r2SCAN meta-GGA gives VMoSeTe<sub>3</sub> [#156] (remark: doubtful: it includes the strain energy of another functional's geometry) a heat of formation of -0.45 eV per atom.
SevenNet-l3i5 (machine-learned potential) gives BaPbHf<sub>2</sub>O<sub>6</sub> [#25] a heat of formation of -2.97 eV per atom.
DFT (PBE) predicts that HfZrS4 [I41/a] has a heat of formation of -1.33 eV per atom.
DFT (PBEsol) predicts that beryllium silicon nitride [#187] (remark: doubtful: it includes the strain energy of another functional's geometry) has a heat of formation of -0.26 eV per atom.
DFT (PBE) predicts that LiCuH2 [P63/mmc] has a heat of formation of -0.03 eV per atom.
MACE-MPA-0 (machine-learned potential) gives Al<sub>6</sub>N<sub>5</sub>As [#8] a heat of formation of -1.14 eV per atom.
WC gives GeSi<sub>2</sub>C<sub>2</sub>Sn [#44] (remark: doubtful: it includes the strain energy of another functional's geometry) a heat of formation of 0.23 eV per atom.
DFT-LDA predicts that Pd3Au5 [P4mm] (remark: doubtful: it includes the strain energy of another functional's geometry) has a heat of formation of 0.00 eV per atom.
DFT (PBE) gives HgPtAs2 [R3m] a heat of formation of 0.11 eV per atom.
DFT (PBEsol) gives Fe2Co3Pt7Mn2 [P4mm] a heat of formation of -0.14 eV per atom.
SCAN predicts that HfW<sub>2</sub>N<sub>3</sub> [#10] (remark: doubtful: it includes the strain energy of another functional's geometry) has a heat of formation of -0.45 eV per atom.
r2SCAN meta-GGA predicts that WSn<sub>3</sub>STe<sub>7</sub> [#6] (remark: doubtful: it includes the strain energy of another functional's geometry) has a heat of formation of -0.11 eV per atom.
DFT (PBEsol) predicts that Cu<sub>2</sub>InAlTe<sub>4</sub> [#82] has a heat of formation of -0.24 eV per atom.
rev-vdW-DF2 predicts that ordered Ge<sub>2.5</sub>Sn<sub>0.5</sub>N<sub>4</sub> [#82] has a heat of formation of 0.03 eV per atom.
r2SCAN+rVV10 predicts that MgSnO<sub>2</sub> [#129] has a heat of formation of -1.94 eV per atom.
PET-MAD-S 1.6 (machine-learned potential) gives sodium lanthanum sulfide [#141] a heat of formation of -2.19 eV per atom.